Simulation summary

| crystal | system | theory | remark | result |
|---|---|---|---|---|
| reactant complex of the gas-phase oxidative addition Rh(C2H4)(acac) + Si2H6 → Rh(C2H4)(SiH3)2(acac) | singlet; acac: acetylacetonate | ωB97M-V//ωB97X-D3(BJ) | not checked against measurements | ΔH(298 K) relative to separated reactants -160.2 kJ mol⁻¹ |
| RhI<sub>3</sub> on Al/Rh-terminated RhAl(110) | - | r2SCAN+rVV10//rev-vdW-DF2 | the same calculation in rev-vdW-DF2 missed its lab check on binding energies; some starts fell apart, so it may be short-lived | harmonic free energy of adsorption at 10 Pa and 200 °C -5.28 eV; harmonic free energy of adsorption at 10 Pa and 300 °C -5.00 eV; harmonic free energy of adsorption at 10 Pa and 400 °C -4.71 eV |